Computed values

ordered Hf₀.₅Zr₀.₅O₂ (space group Cmmm), Gd incorporated on the Zr sublattice (Gd_Zr), Δμ_i = 0 for all elements, relative to the elemental phases by hybrid DFT (HSE06) (remark: a lower state may be missing; a hybrid suits this metal reservoir poorly; the guest's 4f shell is frozen; not checked against measurements) → energy of defect formation with the Fermi level at the gap centre 1.29 eV, equilibrium charge state for a mid-gap Fermi level -1 e, energy of formation for net charge +1 with the electron chemical potential at the VBM 3.27 eV, energy of formation for net charge -1 with the electron chemical potential at the VBM 3.95 eV
monoclinic ZrO2 (space group P21/c), interstitial K, with the pure elements as reservoirs by rev-vdW-DF2 with HSE06 band edges (remark: a lower state may be missing; not checked against measurements) → energy of defect formation with the Fermi level at the gap centre 3.56 eV, equilibrium charge state for a mid-gap Fermi level 1 e